[r2SCAN+rVV10] I-4 Ti3Ge(110) on P-6m2 WC(11-20), fit 2: work of separation = 4.49 J/m2, closest atomic contact across the interface = 1.96 Å, work function of Ti3Ge minus that of WC = -1.17 eV
[r2SCAN+rVV10] SrNb4O6 (001) deposited on MgO (100): closest atomic contact across the interface = 2.17 Å, dipole potential step across the interface = 0.206 eV
[r2SCAN+rVV10] GeS (100) deposited on WSe2 (0001): work of separation = 0.382 J/m2, closest atomic contact across the interface = 3.38 Å, dipole potential step across the interface = 0.0452 eV
[r2SCAN+rVV10 with HSE06 band edges] P63/mmc La(0001) on R-3 Y6WO12(11-20) (remark: this method failed a lab check: a barrier's change between two metals on one substrate): Schottky barrier height for electrons = 0.0872 eV, Schottky barrier height for holes = 4.33 eV
[r2SCAN+rVV10 with HSE06 band edges] NaF (100) covered by BaI2 (100): valence band offset of BaI2 with respect to NaF = 1.77 eV, conduction band offset of BaI2 with respect to NaF = -3.17 eV
[r2SCAN+rVV10 with HSE06 band edges] LaSF (001) covered by Cu3VSe4 (100): valence band offset of Cu3VSe4 with respect to LaSF = 1.36 eV, conduction band offset of Cu3VSe4 with respect to LaSF = 0.699 eV
[r2SCAN+rVV10] I-42d AgInSe2(110) on P-4m2 InGaAs2(100) [zincblende (110)]: work of separation = 1.15 J/m2, closest atomic contact across the interface = 2.45 Å, dipole potential step across the interface = 0.142 eV
[r2SCAN+rVV10] monoclinic MoO2 (010) deposited on LaRu2 (111): work of separation = 2.49 J/m2, closest atomic contact across the interface = 2.11 Å, work function of MoO2 minus that of LaRu2 = 3.39 eV
[r2SCAN+rVV10] CoSi (100) deposited on TiO2 (100) [P42/mnm]: closest atomic contact across the interface = 1.78 Å, dipole potential step across the interface = -0.865 eV
[r2SCAN+rVV10 with HSE06 band edges] BaPdS2 (010) with a Na (110) overlayer (remark: this method failed a lab check: a barrier's change between two metals on one substrate): Schottky barrier height for electrons = 0.142 eV, Schottky barrier height for holes = 1.06 eV
[r2SCAN+rVV10 with HSE06 band edges] Te (10-10) with a Ti2AlC (0001) overlayer (remark: this method failed a lab check: a barrier's change between two metals on one substrate): Schottky barrier height for electrons = 0.313 eV, Schottky barrier height for holes = 0.0987 eV
[r2SCAN+rVV10 with HSE06 band edges] SnO2 (100) covered by ZrS2 (0001): valence band offset of ZrS2 with respect to SnO2 = 1.98 eV, conduction band offset of ZrS2 with respect to SnO2 = 0.798 eV